HSE06 predicts that chalcopyrite ZnSiN₂ ((110)-plane biaxial strain: +2%) has a calculated minimum vertical band gap of 4.699 eV, an energy relative to the unstrained structure of 11.27 meV/atom and a ⟨σ_∥⟩ (tension positive) of 8.614 GPa.
HSE06+D3(BJ) gives monoclinic ZrSnPtSe₆ (Cm) a calculated minimum vertical band gap of 1.206 eV.
TPSSh gives trigonal SnSi₄C₅ (P3m1) a calculated minimum vertical band gap of 2.815 eV.
PBEsol gives tetragonal MgNaAgSnS₄ (I-4) (+2.4% uniaxial deformation along [001]) a calculated minimum vertical band gap of 1.353 eV.
WC gives orthorhombic CsAg₂Br₃ (Immm) a calculated minimum vertical band gap of 2.075 eV.
optB86b-vdW predicts that MgO (R3m) has a calculated minimum vertical band gap of 3.604 eV. Experimentally, MgO (magnesia, Fm-3m) has a band gap of 7.8 eV.
HSE06 predicts that stannite BeCu₂SnSe₄ has a calculated minimum vertical band gap of 0.617 eV.
evGW0@r2SCAN predicts that monoclinic Cu₂InScO₄ (C2/m) (in the Cu₂InAlO₄ lattice) has a calculated minimum vertical band gap of 3.154 eV.
LDA predicts that rhombohedral Sr₃GeN₃ (R-3) has a calculated minimum vertical band gap of 0.614 eV.
DD-RSH-CAM gives orthorhombic B₄P₃N (Imm2) ((010)-plane biaxial strain: +1%) a calculated minimum vertical band gap of 1.255 eV.
HSE12s gives trigonal LuInW₂O₈ (P-3m1) a calculated minimum vertical band gap of 5.254 eV.
HSE06 predicts that trigonal KYSe₂ (P-3m1) has a calculated minimum vertical band gap of 3.485 eV.
HISS gives monoclinic PtSeSO₈ (Cm) ((010)-plane biaxial strain: -1.6%) a calculated minimum vertical band gap of 4.704 eV.
DD-RSH-CAM+SOC predicts that AlInTeS5 (P1) has a calculated minimum vertical band gap of 2.800 eV.
B1WC predicts that monoclinic Ga₃AlPSb₃ (Cm) has a calculated minimum vertical band gap of 0.808 eV.
r2SCAN predicts that orthorhombic Fr₄Au₄Se₃S (Imm2) (under 1.5 GPa) has a calculated minimum vertical band gap of 2.220 eV.